First-principles data

Crystal, Space group, System, Method, Substitutional energy [eV]
ordered Ga3.5Al0.5N3As, "P3m1, no. 156", "silicon atom occupying a gallium lattice site (site 4 of 7), 1 out of 21", MACE-MPA-0 (machine-learned potential), 0.02